Calculated properties

Within r²SCAN, Au4HfSc in C2/m, no. 12 (shear strain of +4.5% between the [001] and [010] directions) is found to have a mean nearest-neighbour distance of 2.836 Å, a d_min(Hf–first shell) of 2.831 Å and a maximum first-shell bond length around hafnium of 2.923 Å.
CuHfPd in I4mm, no. 107 was studied in HSE06, where its Debye temperature ΘD from the average sound velocity equals 311.1 K.
FePdNi in Amm2 was studied in AM05, where its DOS near EF (about ±0.2 eV) equals 0.820 states/eV per atom, its spin polarisation in the vicinity of the Fermi level equals -68.57 % and its largest local magnetic moment (spin contribution) equals 2.950 μ_B.
Within r²SCAN, B2 InY in Pm-3m is found to have a DOS near EF (about ±0.2 eV) of 0.472 states/eV per atom, a Fermi-surface average of vF of 4.717 10⁵ m/s, a modulus of rigidity (Hill average) of 22.86 GPa, a modulus of elasticity (Hill average) of 61.05 GPa, an elastic stiffness c11 of 71.02 GPa and an elastic stiffness c12 of 57.16 GPa.
Within PET-OMat-S (machine-learned potential), Os4Ni5 in I4/mmm is found to have a bulk modulus B0 of 265 GPa.
Within MACE-MPA-0 (machine-learned potential), GePd5 in C2/m, no. 12 is found to have a mean atomic volume of 15.4 A^3/atom.
Within r²SCAN, Ti2FeIr2PdTl2 in P-4m2 (on the lattice of Ti2FeIr2PdAl2) is found to have a calculated electronic band gap of 0.00 eV.
Within MACE-MPA-0 (machine-learned potential), AlAuO2 in R3m, no. 160 (remark: doubtful: it relaxed to a cell whose proportions differ from the given one's by over 8%) is found to have a mean atomic volume of 13.6 A^3/atom.